{"compound": "amorphous InGaZnO₄ generated with a cooling rate of 3 K/ps", "system": "In atom (bonded to 5 O; to 6 O without the defect; 2.75 Å from the defect) at interstitial H (charge -1; as a hydroxyl; nearest metals Ga at 2.4 Å, Ga at 2.4 Å, In at 2.6 Å, In at 2.7 Å and In at 2.9 Å)", "method": "DFT-r2SCAN", "remark": "not checked against measurements; a learned potential made the glass; metals trap two of the electrons, and in HSE06 such forms are almost never as stable as charge +1; without the cell's charged background, about 0.2 eV higher per unit of positive charge; with the core hole its sign may differ", "initial-state indium 1s core-electron binding energy minus its mean value in the film without defects [eV]": -0.05, "initial-state chemical shift of the In 1s XPS binding energy from the same atom's defect-free value [eV]": 0.14}